Computed values

AsIn$_{5}$PSb$_{3}$ [Imm2]; DFT-PBEsol; ΔE$_{f}$ -0.1 eV/atom
Rb4AuHCl2 [P2/m]; DFT-HSE06; average volume per atom 37 Å3/atom
As$_{2}$Ge$_{2}$S$_{5}$ [P-3m1]; rVV10; average volume per atom 21 Å3/atom
Hf$_{3}$SeTe [Cmcm]; LDA (VWN); average DOS within approximately ±0.4 eV of the Fermi level 0.499 states/eV per atom
Al$_{2}$AsSb [R3m]; DFT (LDA) (remark: without LO-TO splitting); highest phonon wavenumber at q = 0 (without LO–TO splitting) 361 cm^-1
Cd$_{2}$Cs$_{2}$Po$_{2}$S [C2/m]; B1WC; calculated lowest direct bandgap 1.790 eV
GeSc$_{3}$Se$_{2}$ [Immm]; PET-OMAD-S (machine-learned potential); average volume per atom 20 Å3/atom
yttrium scandium indium nitride (YScIn$_{2}$N$_{4}$) [I-4m2], biaxially strained by +3% in the (001) plane; DFT-PBEsol; average volume per atom 13 Å3/atom
BaNiLiGa intermetallic [R3m]; DFT-HSE06; ΔE$_{f}$ -0.2 eV/atom
Cu3AsS4 [Pmn21], +0.5% biaxial strain in the (100) plane; DFT-r2SCAN; longest S bond length in the first coordination shell 2.306 Å; strain perpendicular to the (100) plane -0.398 %
Ti$_{4}$Ga$_{3}$Hg intermetallic [I4/mmm]; DFT-HSE06 (remark: without LO-TO splitting); highest phonon wavenumber at q = 0 (without LO–TO splitting) 306 cm^-1
CdZnSeTe [I212121], at 4 GPa; DD-r2SCANH; calculated E$_{gap}$ 2.1 eV